When vacant O site in low-density amorphous InGaZnO4 (mass density 4.75 g/cm³) (site-averaged value) is calculated with HSE06 (relaxed in HSE06) (remark: a learned potential made the glass; probably too shallow; leaves out levels buried in the valence band, so may be too shallow), the filled KS defect level referenced to the conduction-band minimum, charge 0 is -1.71 eV.